ωB97X-D3(BJ) predicts that gaseous RuH(iPr-amd)(CO)2⁻ (doublet, anion of: dicarbonyl(N,N'-diisopropylacetamidinato)hydridoruthenium) has a Hirshfeld Nα − Nβ for the terminal H on the central Ru of 0.01, a Hirshfeld spin population on the N,N'-diisopropylacetamidinato ligand of 0.11, a lowest CO ligand spin population (Hirshfeld) of 0.14 and a highest Hirshfeld spin density on any one CO ligand of 0.19.